compound & system & method & remark & result \\
\hline
antiparallel bilayer of SnS2 on GaS midway between AbbA BaC and AbbA CbA stacking & sites lettered from the bottom, anions in capitals, strained to a common lattice & optB86b-vdW & not checked against measurements; sensitive to the choice of valence shells & sliding energy relative to the AbbA BaC registry 13.65 meV per unit cell; perpendicular distance between facing atomic planes of neighbouring layers 3.170 Å \\
SnS2 (top)/GaSe (bottom) bilayer with antiparallel alignment and AbbA CbA stacking & sites lettered from the bottom, anions in capitals, strained to a common lattice & HSE06-D3(BJ) on r2SCAN+rVV10 geometries & not checked against measurements; sensitive to the layer spacing, which this method didn't relax & sliding energy relative to the AbbA BaC registry -2.78 meV per unit cell \\